First-principles data

Within harmonic transition-state theory on RPBE//rev-vdW-DF2, the dissociation of Al(N(CH3)2)Cl2* into AlCl2* and N(CH3)2* on Al-terminated Al3Ti(110) is found to have a log10 kf(200 °C) in s⁻¹ of 4.9, a log10 kf(300 °C) in s⁻¹ of 6.5, a log10 kf(400 °C) in s⁻¹ of 7.5, a log10 of the reverse rate constant in s⁻¹ at 300 °C, per site at unit coverages of 7.5 and a log10 of the reaction probability per gas-surface collision at 300 °C of -1.1.
Within r2SCAN, an O atom (bonded to 1 In, 1 Ga and 1 Zn at 1.84 to 2.05 Å) (the lower in coupling of 2 such) in a-InGaZnO4 at a low density of 4.75 g/cm³ (defect-free, quenched sample 5) (remark: such values missed their lab check; a learned potential made the glass) is found to have a ¹⁷O C_Q of 4.47 MHz and an asymmetry ηQ of the quadrupole coupling tensor of 0.40.
The reaction O-H* + HfI4 → O-HfI3* + HI at a full inhibitor layer of trimethoxy(propyl)silane (bound by Si(nPr)(OMe)3 + H* → SiC5H13O2* + CH4O; 2.5 per nm²), less one molecule per cell, on amorphous HfO2 with 6.7 OH per nm² (1.19 nm² cell, gas at 10 Pa) was studied in transition-state theory on r2SCAN+rVV10 (remark: not checked against measurements; from a constrained structure, not a true saddle; one patch of a glass that a learned potential made; the constraint may raise the top; the true top may be higher; with estimated vibrations), where its common logarithm of the net per-site reaction rate in s⁻¹ at 150 °C, competition from other reactions ignored equals -0.8, its common logarithm of the net per-site reaction rate in s⁻¹ at 250 °C, competition from other reactions ignored equals 0.3 and its common logarithm of the net per-site reaction rate in s⁻¹ at 350 °C, competition from other reactions ignored equals -0.1.
Within ωB97M-V//ωB97X-D3(BJ), the gas-phase electron–CH2FCl collision process yielding the CHFCl⁺ fragment ion, a neutral H atom and 2 free electrons is found to have a 0 K thermochemical threshold energy of 12.51 eV.
S migration by the interstitial mechanism in alpha-quartz SiO2 [P3221] (path: the lowest for long-range travel along one line, charge -2) was studied in HSE06 (remark: a rival form or path lies close; not checked against measurements), where its migration volume (positive if pressure raises the barrier) equals 7.4 Å³, its slope of migration energy vs. tensile biaxial strain in the (001) plane equals -16 meV/%, its min. dE_m/dε over orientations (uniaxial stress ∥ [100], tensile ε > 0) equals -27 meV/% and its upper limit over orientations of the slope of hopping barrier versus tensile strain, uniaxial loading along [100] equals 22 meV/%.
The extrinsic-type stacking fault on the (111) plane of In1 Sb1 [#216] was studied in LDA on r2SCAN geometries, where its electron potential-energy step across the fault, towards the cation face equals -0.006 eV.
Zn on Mo's site at the coherent twin boundary on (112) in Mo [Im-3m] was studied in r2SCAN (remark: not checked against measurements), where its segregation energy at the site closest to the fault plane (negative = bound) equals 0.000 eV and its ΔE_seg (most favorable site near the fault, negative = segregation favored) equals -0.201 eV.
The W_Cu-H_i pair in Cu [#225] (108-site supercell, 4.04 Å apart, sharing 1 host neighbour, H beside 6 Cu) was studied in r2SCAN (remark: not checked against measurements), where its binding energy (positive for attraction) equals 0.050 eV.
the dissociation of adsorbed RuF into adsorbed Ru and F on Ru(0001) with 3.9 preadsorbed C atoms per nm² (1.02 nm² cell) was studied in optB88-vdW//rev-vdW-DF2 (remark: this method puts whole depositions too far uphill; the search may have missed a lower arrangement of the layer), where its energy change of the surface reaction, each species adsorbed on its own equals 0.96 eV.
the gas-phase dissociative electron attachment e⁻ + GaMe(NMe2) → Ga(NMe2) + CH3⁻ was studied in CCSD(T)//ωB97X-D3(BJ) (remark: not checked against measurements), where its 0 K thermochemical threshold energy equals 1.04 eV.
the reaction N2* → 2 N* on Sc/Si-terminated ScSi(010) (axes c < a < b) was studied in harmonic transition-state theory on rev-vdW-DF2 (remark: this method missed its lab check on barriers; a lower minimum than the products' lies just after the saddle; an earlier saddle may be higher; no saddle was found on the path), where its log10 of the reverse rate constant in s⁻¹ at 300 °C, per site at unit coverages equals 3.7.
Within RPBE on r2SCAN geometries, one impact of a neutral 25 eV Ar atom on clean Si(100) surface with the p(2×2) buckled-dimer reconstruction (incident along the normal, on a line that passes 1.31 Å from Si 0.7 Å below the top and 0.90 Å from Si 1.4 Å below the top, slab at 0 K) (remark: not checked against measurements; one trajectory, not a mean) is found to have a reaction energy for initial slab + free projectile → relaxed slab + outgoing species at rest of 1.43 eV.
an unsupported (110) nanosheet comprising 3 cationic layers of t-Hf0.5Zr0.5O2 (P42/nmc) (indexed on a 3.6 × 3.6 × 5.2 Å cell, Hf and Zr in alternate planes, bare) was studied in r2SCAN+rVV10 (remark: not checked against measurements; the film left that phase as it relaxed, and what it became depends on the search), where its interlayer spacing between cation layers 1 and 2 (numbered from the surface, averaged over both faces) equals 2.717 Å.
Within r2SCAN+rVV10, wurtzite GaN with Mg on 16.7% of the cation sites and Ge on 16.7% of the cation sites (stress-free, one quasi-random Ga32Mg8Ge8N48 cell) (remark: not checked against measurements) is found to have an a of 3.197 Å and a unit-cell parameter c of 5.183 Å.
an isolated pair of neutral In and Pb atoms (lowest electronic state found) was studied in scalar-relativistic r2SCAN, where its E(HOMO) at a distance of 1.5 Å equals -5.18 eV, its E(HOMO) at a distance of 1.6 Å equals -5.00 eV, its E(HOMO) at a distance of 1.8 Å equals -4.71 eV, its E(HOMO) at a distance of 2 Å equals -4.46 eV, its E(HOMO) at a distance of 2.2 Å equals -4.26 eV and its E(HOMO) at a distance of 2.4 Å equals -4.46 eV.
Within r2SCAN-D4//ωB97X-D3(BJ), the electron-induced dipolar dissociation of gaseous TaOI2 into I⁻ and TaOI⁺ (remark: not checked against measurements) is found to have a 0 K thermochemical threshold energy of 8.49 eV.
A F_{C}-P_{Si} pair in 4H-SiC (4H polytype, charge +1, spin 1/2, on the hexagonal site of Si and the quasi-cubic site of C, about C1 symmetry, nucleus: Si with 4 C at 1.88 to 1.90 Å, 2.96 Å from the atom with the most spin) was studied in HSE06, where its net unpaired spin inside the atomic Voronoi polyhedron equals 0.026 electrons, its local s-channel spin population (PAW-sphere projection) equals 0.003 electrons, its site-projected net spin of p character (PAW sphere) equals 0.004 electrons and its d-orbital spin population in the atom's PAW sphere equals 0.006 electrons.
Within rev-vdW-DF2 on r2SCAN+rVV10 geometries, the reaction Ti-O + H2O → Ti-OH + H-O of one molecule with one Ti-O bond in TiSi2O6 (amorphous) (mean over 3 typical bonds) (remark: barely checked against measurements; a learned potential made the glass; probably about 0.2 eV too low, to judge by coupled cluster on molecules; the search is unsure in glasses with a metal; at some sites the attacked bond doesn't fully break; at some sites a higher saddle may lie on the way) is found to have a reaction barrier measured from the free molecule and the empty glass of 0.49 eV.
A loss peak (mostly the O-H stretch of OH bonded to two Al; the lower in wavenumber of 2 such) in the infrared difference spectrum (after less before, reacting groups only, field normal to the surface, 20 cm-1 line width) of the step O-H* + MoOCl4 → O-MoOCl3* + HCl on hydroxylated α-Al2O3(0001) slab bearing 15.3 bridging OH per square nanometer of surface (1.4 nm² cell) was studied in r2SCAN+rVV10 (remark: not checked against measurements; the product may have lower forms), where its IIR lost per cell (one line of equal height) equals 32 km/mol.
Within r2SCAN-D4/SMD//B3LYP-D4, the aqueous cleavage of the Si-O bond of Si(OH)2F-OSi(OH)3 (a cluster model of SiO2) by HF with HCl (3 further explicit waters, etchant at 1 mol/L, its parts already together, associative path) (remark: this method missed its lab check; the change with temperature is unreliable) is found to have a decadic logarithm of the Eyring–Polanyi rate per bond in s⁻¹ at 80 °C with the pre-formed etchant complex at 1 mol dm⁻³ of 6.2.
the overall reaction IrF6(g) + (3/2) N2H4(g) = Ir(s) + (3/2) N2(g) + 6 HF(g) was studied in RPBE//rev-vdW-DF2 (remark: this method missed its lab check, putting depositions too far uphill), where its reaction energy from total electronic energies equals -6.57 eV, its reaction free energy at 200 °C with each gas at 1 bar equals -10.28 eV, its reaction free energy at 300 °C with each gas at 1 bar equals -10.97 eV and its reaction free energy at 400 °C with each gas at 1 bar equals -11.68 eV.